Calculated properties

Compound & Space group & Method & Density [g/cm³] & Energy above competing phases [meV/atom] & Cohesive energy [eV/atom] & States at Fermi level [per eV per atom] \\
\hline
Pt2Hf & Pnma & r²SCAN & 18.69 & 38 & 7.05 & 0.24 \\